Calculated properties

formula  symmetry  case  method  remark  result
PtVSi (platinum vanadium silicide)  No. 216  -  DFT-PBEsol  -  magnetization M 0.56 μB/atom
lacunar spinel V4GaS8  No. 216  -  DFT-PBEsol  doubtful: the average over energy may be far from the value at the Fermi level itself, and can even change the other way  density of electronic states g(E) within roughly 0.4 eV on either side of the Fermi level 0.413 states/eV per atom; spin polarisation near the Fermi level -25.51 %
SrLu2SnO6 (strontium lutetium tin oxide)  No. 155  -  PW91  -  calculated direct band gap 0.979 eV
Mg2Cd2Zn3O7 (magnesium cadmium zinc oxide)  No. 160  -  BLYP+D3  doubtful: the gap is so narrow that the bands may be inverted  electron effective mass 0.16 m_0
Si4Ge3C  No. 215  under biaxial strain of +3% in the (111) plane  DFT-PBEsol  -  density of electronic states g(E) within roughly 0.2 eV on either side of the Fermi level 0.081 states/eV per atom; strain energy per atom 21.52 meV per atom; mean in-plane stress σ_∥ (positive = tensile) 6.144 GPa
In2Ga2Se3Te  No. 156  -  SevenNet-0+D3(BJ) (machine-learned potential)  -  volume 28.4 A^3/atom
ScGe2SbSe5  P3m1  -  vdW-DF  -  harmonic mean of the directional hole effective masses 0.973 m_0
Sb4S3Se3  Pm  +1% uniaxial strain along [010]  PBE+D3(BJ)  -  volume 25.0 A^3/atom
ordered In0.5Ga0.5Te  No. 186  -  PBE+D3(BJ)  -  volume 32.6 A^3/atom
W5MoN6 (tungsten molybdenum nitride)  No. 156  +2.25% shear deformation between [0001] and [1-100]  DFT-PBE  -  density of electronic states g(E) within roughly 0.4 eV on either side of the Fermi level 0.658 states/eV per atom
BiSbSe3  -  2D slab, ε_biax = +1.2% in plane  DFT-PBEsol  -  electron affinity χ 5.21 eV
Bi2O2Se  I4/mmm  at 1.5 GPa  DFT (LDA)  -  calculated band gap 0.32 eV
MnNi2V3O9 (manganese nickel vanadium oxide)  No. 36  -  PBE+U  -  volume 10.6 A^3/atom
ZrO2  P42/nmc  -0.5% uniaxial strain along [110]  PET-OMat-S (machine-learned potential)  -  lowest zone-centre optic mode frequency (negative when imaginary) 93.55 1/cm
Cd2Zn2S3Se  No. 156  uniaxial strain ∥ [1-100]: +3.6%  DFT-PBEsol  -  electron effective mass 0.12 m_0
Ti3AlC  Pm-3m  -  SevenNet-l3i5 (machine-learned potential)  -  lowest zone-centre optic mode frequency (negative when imaginary) 179.2 1/cm